Q: What does r2SCAN give for Ag$_3$CuLiZn$_4$ [Imm2] (+0.5% (010) biaxial strain)?
A: The calculated band gap is 0.0 eV.

Q: What does WC give for BaGa$_2$GeO$_6$ [R$\bar{3}$] (R$\bar{3}$ ordered phase, 67% dissimilar pairs)?
A: The calculated band gap is 3.6 eV.

Q: What does GW (G0W0@PBEsol) give for MgSb$_4$Sr$_4$Zn [Cm] (-0.75% (001) biaxial strain)?
A: The calculated band gap is 1.2 eV.

Task: estimate the r2SCAN result for La4GeSi3 [Pmm2].
Answer: calculated band gap 0.0 eV